GGA-PBEsol predicts that V6W in R-3 (on the lattice of Ta6W) has a N(E) within ~0.2 eV of EF of 2.073 states/eV per atom.

DFT-LDA gives SrGeF in R-3m an isotropic aggregate VS of 2.833 km s⁻¹ and a Debye temperature (elastic) of 346.5 K.

WC gives CrLiSe2 in R-3m a volume of 18.0 Å³/atom.

rev-vdW-DF2 gives VTeSe in P-3m1 (lattice fixed to that of SnTeSe) a N(E) within ~0.4 eV of EF of 1.154 states/eV per atom, a degree of spin polarisation around EF of 68.59 % and a maximum spin magnetic moment on a single atom of 1.634 μB.

PBEsol+SOC predicts that Co4EuP3 in P4/mmm has a N(E) within ~0.2 eV of EF of 0.675 states/eV per atom, a maximum spin magnetic moment on a single atom of 6.416 μB and a largest orbital moment magnitude on any atom of 0.351 μB.

GGA-PBEsol gives CsUO3Br in P21/m (+3% uniaxial strain along [010], other dimensions held) a static k value of 11.5.

GGA-PBEsol predicts that NiRu2Mo in P4/mmm (lattice fixed to that of NbRu2Ni) has a net magnetization of 0.00 μB/atom.

vdW-DF2 gives CuPdTi4 in Cmmm a formation enthalpy of -0.28 eV per atom.